Computed values

- platinum atom replacing tellurium in a free-standing 2H-MoTe$_2$ monolayer: r2SCAN+rVV10 (remark: such values missed their lab check) (+/0) charge transition level above the VBM -0.17 eV, (+/0) charge transition level below the CBM 1.34 eV, Fermi-level position of the +1/0 charge-state transition, with the vacuum level as zero -5.24 eV, (0/-) charge transition level above the VBM 1.08 eV, (0/-) charge transition level below the CBM 0.09 eV, Fermi-level position of the 0/-1 charge-state transition, with the vacuum level as zero -4.00 eV
- MgAl2O4 spinel in Fd-3m, interstitial Cl: HSE (remark: a lower state may be missing; not converged with the cell's size; the carriers may be the host's own; a charge may not be stable; the host's gap may be too narrow; this method missed its lab check) (3+/+) charge transition level above the VBM 0.46 eV, (3+/+) charge transition level below the CBM 6.72 eV
- sinoite (Si$_2$N$_2$O), $\mathrm{Cr_{Si}}$ center, ground-state structure at each charge state q: r²SCAN (remark: not checked against measurements) (-/2-) charge transition level above the VBM 4.65 eV, dε(-1/-2)/dP, referenced to the VBM 32 meV/GPa, d[E$_C$ − ε(-1/-2)]/dP 35 meV/GPa
- bixbyite In2O3 in Ia-3, Na on In's site, in its lowest form at each charge: r²SCAN (remark: its two charges lie on unlike sites or axes; not checked against measurements) (0/2-) charge transition level above the VBM 0.73 eV, dε(0/-2)/dP, referenced to the VBM 9 meV/GPa, d[E$_C$ − ε(0/-2)]/dP 25 meV/GPa
- CaF2 in Fm-3m, In on Ca's site: G₀W₀@r2SCAN + r2SCAN relaxation energies (remark: the host's gap may be too narrow; not converged with the cell's size; not checked against measurements) (+/-) charge transition level above the VBM 7.42 eV
- monoclinic HfO2 in P21/c, N on O's site, on the 4e site with 3 Hf + 1 O neighbours at a mean 2.19 Å: r2SCAN with HSE06 band edges (remark: the host's gap may be too narrow; this method missed its lab check) (2+/0) charge transition level above the VBM 1.50 eV, (2+/0) charge transition level below the CBM 4.18 eV, (0/-) charge transition level above the VBM 2.12 eV, (0/-) charge transition level below the CBM 3.56 eV
- α-Si$_3$N$_4$ in P31c, trigonal, $\mathrm{Al_{i}}$ center: r2SCAN with HSE06 band edges (remark: a lower state may be missing; the guest may have taken a host atom's site; the host's gap may be too narrow) (-/2-) charge transition level above the VBM 4.76 eV, (-/2-) charge transition level below the CBM 1.38 eV
- O6 Pb2 Ti1 Zr1 in R3m, rhombohedral, $\mathrm{Si_{Pb}}$ center, Wyckoff 3a site, 9-fold coordinated by O, mean neighbour distance 2.77 Å: HSE (remark: the host's gap is unsure) (2+/0) charge transition level above the VBM 2.87 eV, (2+/0) charge transition level below the CBM 1.06 eV
- zinc-blende SiGe in F-43m, N on Si's site, an ordered alloy, net spin 1 μB at charge 0 and 0 μB at charge -1, in a metastable form at charge -1: DD-r2SCAN (remark: the same atoms are lower as another defect) (0/-) charge transition level above the VBM 0.81 eV, (0/-) charge transition level below the CBM 0.29 eV
- Al1 N1, $\mathrm{Zn_{i}}$ center: G₀W₀@r2SCAN + r2SCAN relaxation energies (remark: a lower state may be missing; the host's gap may be too narrow; not converged with the cell's size; not checked against measurements) (2+/0) charge transition level above the VBM 4.28 eV
- monoclinic Ga$_2$O$_3$, ($\mathrm{N_{O}}$–$\mathrm{Li_{Ga}}$) defect complex, ground-state structure at each charge state q: DD-r2SCAN (remark: not checked against measurements) (3+/2+) charge transition level above the VBM 2.32 eV, dε(+3/+2)/dP, referenced to the VBM -25 meV/GPa, d[E$_C$ − ε(+3/+2)]/dP 70 meV/GPa
- Mg1 O1, $\mathrm{Ti_{Mg}}$ center: DD-RSH-CAM (remark: less sure for a partly filled d or f shell; the host's gap may be too wide; this method missed its lab check) (2+/+) charge transition level above the VBM 4.04 eV, (2+/+) charge transition level below the CBM 4.49 eV, (+/0) charge transition level above the VBM 6.23 eV, (+/0) charge transition level below the CBM 2.29 eV
- O interstitial in 1:3:2 (In:Ga:Zn) amorphous In-Ga-Zn oxide, at a site where it rests at charge 0 as a peroxide ion, with O bonded to Ga at 1.88 Å, Zn at 2.08 Å, and O bonded to Ga at 1.84 Å: HSE (remark: a learned potential made the glass; not checked against measurements, and a related check on crystals missed; one site in one model) (0/2-) charge transition level above the VBM 1.53 eV
- monoclinic ZrO$_2$ in P2$_1$/c, monoclinic, $\mathrm{Au_{i}}$ center: r2SCAN with HSE06 band edges (remark: a lower state may be missing; spin-orbit coupling matters here, and is left out; less sure for a partly filled d or f shell; the carriers may be the host's own; the host's gap may be too narrow) (+/-) charge transition level above the VBM 3.60 eV, (+/-) charge transition level below the CBM 1.61 eV
- an extra In atom in borosilicate glass with four B to 15 Si, mean over cells' lowest sites: r2SCAN+rVV10 on r2SCAN geometries (remark: not checked against measurements; the glass is a bond-switching model) (+/0) charge transition level above the VBM 4.69 eV
- zinc-blende AlAs in F-43m, vanadium (V, which isn't a vacancy) on Al's site: DD-RSH-CAM (remark: less sure for a partly filled d or f shell; this method missed its lab check) (0/-) charge transition level above the VBM 1.55 eV, (0/-) charge transition level below the CBM 0.68 eV
- monoclinic As$_2$Se$_3$, $\mathrm{Cu_{As}}$ center, Wyckoff position 4e, coordinated by 3 Se at 2.43 Å on average: DD-RSH-CAM (remark: less sure for a partly filled d or f shell; this method missed its lab check) (2+/-) charge transition level above the VBM 0.60 eV, (2+/-) charge transition level below the CBM 1.58 eV, (-/2-) charge transition level above the VBM 1.69 eV, (-/2-) charge transition level below the CBM 0.50 eV
- an extra Ba atom in amorphous SiO2, mean over cells' lowest sites: DD-PBE0 on r2SCAN geometries (remark: not checked against measurements; a learned potential made the glass; a charge between them is left out, as it didn't stay on the guest) (2+/0) charge transition level above the VBM 7.13 eV
- BN in F-43m, Zr on B's site: HSE (remark: not converged with the cell's size; less sure for a partly filled d or f shell; the host's gap may be too narrow; this method missed its lab check) (+/0) charge transition level above the VBM 4.69 eV, (+/0) charge transition level below the CBM 1.10 eV
- Hf1 O4 Zr1 in Pc, monoclinic, $\mathrm{Pt_{Hf}}$ center, spin magnetic moments of 1 and 0 μB in charge states -1 and -2, respectively, metastable in charge state -2: DD-r2SCAN (-/2-) charge transition level above the VBM 3.48 eV, (-/2-) charge transition level below the CBM 2.85 eV
- tetragonal PbTiO3 in P4mm, Al on Ti's site: DD-RSH-CAM (remark: this method missed its lab check) (0/-) charge transition level above the VBM 0.39 eV, (0/-) charge transition level below the CBM 3.49 eV
- α-BeO, $\mathrm{Mo_{Be}}$ center: HSE (remark: less sure for a partly filled d or f shell; a charge may not be stable; the carriers may be the host's own; the host's gap may be too narrow) (4+/3+) charge transition level above the VBM 0.29 eV, (4+/3+) charge transition level below the CBM 9.27 eV
- O_Se substitutional impurity in free-standing monolayer GeSe with a puckered honeycomb lattice: r2SCAN+rVV10 (remark: one charge is never the lowest in HSE06 (negative U); such values missed their lab check) (0/-) charge transition level above the VBM 1.78 eV, (0/-) charge transition level below the CBM -0.17 eV, Fermi-level position of the 0/-1 charge-state transition, with the vacuum level as zero -3.21 eV
- O-for-P substitution in suspended monolayer black phosphorus: rev-vdW-DF2 (remark: such values missed their lab check) (+/0) charge transition level above the VBM -0.24 eV, (+/0) charge transition level below the CBM 1.02 eV, Fermi-level position of the +1/0 charge-state transition, with the vacuum level as zero -5.39 eV, (0/-) charge transition level above the VBM 0.66 eV, (0/-) charge transition level below the CBM 0.12 eV, Fermi-level position of the 0/-1 charge-state transition, with the vacuum level as zero -4.50 eV